{"compound": "Zr3As4", "space_group": "I-43d", "system": "-2.4% uniaxial strain along [001], other dimensions held", "method": "SevenNet-0 (machine-learned potential)", "total energy per atom referenced to zero strain [meV atom⁻¹]": 5.659, "axial stress under uniaxial loading (tensile positive) [GPa]": -4.188}
{"compound": "In3NAsSb", "space_group": "Cm", "system": "Cm order with 33% unlike pairs", "method": "PBEsol", "volume per atom [Å³/atom]": 25.4}
{"compound": "FeSnNi6", "space_group": "P4/mmm", "method": "rSCAN", "magnetization M [μB/atom]": 0.70}
{"compound": "MgNbVO6", "space_group": "Cm", "method": "PBEsol", "theoretical Eg^dir [eV]": 2.525}
{"compound": "Zr2NiSi", "space_group": "Pmma", "method": "PBEsol", "DOS near EF (about ±0.4 eV) [states/eV per atom]": 0.823}
{"compound": "TiPdGe", "space_group": "Pnma", "system": "+1% uniaxial strain along [001], other dimensions held", "method": "BEEF-vdW", "remark": "doubtful: the average over energy may be far from the value at the Fermi level itself, and can even change the other way", "DOS near EF (about ±0.4 eV) [states/eV per atom]": 0.516}
{"compound": "SbO2IF8", "space_group": "P21/c", "system": "at 8 GPa", "method": "r2SCAN+D3(BJ)", "remark": "without LO-TO splitting", "highest optical phonon frequency at Γ [cm⁻¹]": 880}
{"compound": "Mg2Hf2SbAs", "space_group": "Cmcm", "method": "HSE06", "volume per atom [Å³/atom]": 21.6}
{"compound": "GaAl3N4", "space_group": "R3m", "method": "r²SCAN", "ΘD (elastic) [K]": 843.0}
{"compound": "IrNi6Cu5", "space_group": "Immm", "method": "SevenNet-l3i5 (machine-learned potential)", "G_VRH [GPa]": 60.70, "Hill-averaged Young's modulus [GPa]": 163.3, "Poisson's ratio νH in the Hill approximation": 0.345, "aggregate compressional wave velocity VP [km s⁻¹]": 4.972, "transverse elastic wave velocity in the polycrystal [km s⁻¹]": 2.419, "ΘD (elastic) [K]": 358.5}
{"compound": "Ti2InGe", "space_group": "P4/mmm", "method": "TPSS", "volume per atom [Å³/atom]": 16.9}
{"compound": "Au3Ag6Sn2Bi", "space_group": "P3m1", "system": "on the lattice of Ni3Ag6Sn2Bi", "method": "r²SCAN", "average nearest-neighbor distance ⟨dNN⟩ [Å]": 2.754, "first-shell ⟨d⟩ at the Au site [Å]": 2.994}